monoclinic Pb7SnS6Se2 in P2/m, no. 10, -1.5% (100) biaxial strain by DFT (PBEsol) -> E_strained − E_unstrained 3.705 meV per atom, mean biaxial stress (tension positive) -1.556 GPa
Pd6AlSb in Amm2 by DFT (PBEsol) -> volume 15.0 Å3/atom
MnFePtNi5 in P4/mmm by EV93 -> density of states within about 0.2 eV of the Fermi energy 0.653 states/eV per atom, spin polarization near the Fermi level -45.29 %, largest on-site spin moment 3.399 Bohr magnetons
La4Ni6Au2SiGe7 in I-42m, +2% biaxial strain in the (001) plane by r2SCAN+rVV10 -> density of states within about 0.4 eV of the Fermi energy 0.530 states/eV per atom, mean biaxial stress (tension positive) 3.164 GPa
orthorhombic ScNiO3 in Pnma, no. 62, magnetic ordering: ferromagnetic by HSE06 hybrid DFT -> net spin moment 0.20 μB/atom
orthorhombic ordered Ba0.25Sr0.75Se0.25Te0.75 in Amm2, no. 38, -2% (010) biaxial strain by mTASK -> hole effective mass m_h* harmonically averaged over directions 0.537 mₑ
rhombohedral Be4ZnTe5 in R-3m, no. 166 by PET-OMat-S (machine-learned potential) -> volume 20.6 Å3/atom
tetragonal Sb5Te2 in I4/mmm, no. 139 by OFR2 -> density of states within about 0.2 eV of the Fermi energy 0.443 states/eV per atom
monoclinic Cd2Zn4STe2Se3 in Cm, no. 8, -3% (001) biaxial strain by DFT (PBEsol) (remark: doubtful: two programs disagree under PBEsol) -> E_strained − E_unstrained 16.35 meV per atom
trigonal GeSb4Se7 in P-3m1, no. 164 by r2SCAN+rVV10 -> bulk elastic modulus 38 GPa
MnCo2Sn in Fm-3m, +2% uniaxial strain along [110] by HSE06 hybrid DFT -> density of states within about 0.2 eV of the Fermi energy 0.583 states/eV per atom, spin polarization near the Fermi level -52.04 %, largest on-site spin moment 3.815 Bohr magnetons; vs measured: unstrained MnCo2Sn (L2_1, Fm-3m): ordered moment 3.6 μB (for Mn)
cubic GeH4 in I-43m, no. 217 by HLE17 -> median ħω of optical transitions 9.816 eV
MgCo2B2 in I4/mmm by HSE06 hybrid DFT -> volume 9.5 Å3/atom
monoclinic MgCd2Sc6Pb3 in C2/m, no. 12 by r2SCAN meta-GGA -> bulk elastic modulus 67 GPa
tetragonal Cs2InH5 in P4/mmm, no. 123 by vdW-DF2 -> min. optical phonon freq. at Γ (imag. as negative) -44.08 cm^-1
orthorhombic CrSi2 in Fddd, no. 70, +2.25% shear, axes [010] and [100] by r2SCAN meta-GGA -> photon energy at which the absorption coefficient reaches 10 μm⁻¹ 0.979 eV, reflectance R at λ = 589 nm 50.31 %, n at 589 nm 4.369, Im(ñ) at 589 nm 2.519, n at 193 nm 2.656, Im(ñ) at 193 nm 3.937; vs measured: CrSi2 (P6222): refractive index 2.458 (at 400 nm, polycrystalline film)
tetragonal YSc2InN in P4/mmm, no. 123, +1.5% (100) biaxial strain by OFR2 -> calculated band-gap energy 0.00 eV
trigonal In5AlP4As2 in P3m1, no. 156 by HSE06 hybrid DFT -> volume 25.7 Å3/atom
Sr6SnO8 in Fm-3m by r2SCAN meta-GGA -> hole effective mass m_h* harmonically averaged over directions 1.306 mₑ, G_H 55.66 GPa, VRH Young's modulus 139.1 GPa, elastic tensor component C11 176.0 GPa, elastic tensor component C12 50.89 GPa
orthorhombic Cd2BiPO6 in Cmc21, no. 36 by DFT (PBEsol) -> calculated E_g (direct) 2.667 eV
rhombohedral VMo2C2 in R-3m, no. 166 by HISS -> density of states within about 0.2 eV of the Fermi energy 0.386 states/eV per atom
hexagonal La2AsTe in P63/mmc, no. 194 by HSE06 hybrid DFT -> density of states within about 0.2 eV of the Fermi energy 0.438 states/eV per atom
orthorhombic Pb3HgSe2Te2 in Amm2, no. 38 by mBJ -> calculated band-gap energy 0.73 eV
orthorhombic Ca3LaNP2 in Immm, no. 71 by HSEsol -> calculated E_g (direct) 1.449 eV